Calculated properties

[LDA] Mo2RhNi in I4/mmm: density of states within about 0.2 eV of the Fermi energy = 0.964 states/eV per atom, average vF = 3.515 10⁵ m/s, G_VRH = 126.3 GPa, Hill-averaged Young's modulus = 331.9 GPa, C11 = 382.7 GPa, C12 = 279.4 GPa
[SCAN+rVV10] BaPd4Ge4 in I4/m, (001) surface plane, 7.2 Å film: density of states within about 0.2 eV of the Fermi energy = 0.496 states/eV per atom
[r2SCAN] Ta3Ag2, thin film exposing the (110) face, about 7 Å thick, with Au for the outermost Ag (remark: doubtful): density of states within about 0.2 eV of the Fermi energy = 0.704 states/eV per atom
[AM05] BaCoSi2, thin film exposing the (100) face, about 10 Å thick (on the ordered crystal's own axes): density of states within about 0.2 eV of the Fermi energy = 0.788 states/eV per atom
[PBEsol] inverse Heusler Mn2CoGe in F-43m, (110) surface plane, 4.0 Å film: density of states within about 0.2 eV of the Fermi energy = 0.775 states/eV per atom, maximum atom-resolved spin moment = 3.669 μ_B
[HISS+SOC] GaAl3N3Sb in P3m1, sheet, 2 layers (remark: doubtful): density of states within about 0.2 eV of the Fermi energy = 0.097 states/eV per atom
[HSE06] Pt5PdGe2Si in Amm2, (010) surface plane, 5.7 Å film: density of states within about 0.2 eV of the Fermi energy = 0.365 states/eV per atom
[rVV10] HfZr2TiTe8 in P2/m, sheet, 1 layer (remark: doubtful): density of states within about 0.2 eV of the Fermi energy = 0.282 states/eV per atom
[rVV10] 1T-tantalum(IV) telluride in P-3m1: density of states within about 0.2 eV of the Fermi energy = 0.647 states/eV per atom, average vF = 4.759 10⁵ m/s
[HSE03] WMo2O6 in P42/mnm, (100) surface plane, 7.4 Å film: density of states within about 0.2 eV of the Fermi energy = 0.311 states/eV per atom
[PBEsol] Hf4RuZn3 in P4/mmm: density of states within about 0.2 eV of the Fermi energy = 0.394 states/eV per atom, G_VRH = 59.36 GPa, Hill-averaged Young's modulus = 156.5 GPa, C11 = 203.1 GPa, C12 = 118.1 GPa, C13 = 120.9 GPa
[r2SCAN+rVV10] CoCu3Al4 in P4/mmm, (110) surface plane, 8.2 Å film: density of states within about 0.2 eV of the Fermi energy = 0.275 states/eV per atom, spin polarisation of the electronic states near the Fermi level = 4.90 %, maximum atom-resolved spin moment = 1.251 μ_B